Calculated properties

Sr3Ca2Al5Sn (P-6m2), neutral Sr vacancy (5-fold site), 33-atom cell by PBEsol => density of electronic states g(E) within roughly 0.4 eV on either side of the Fermi level 0.493 states/eV per atom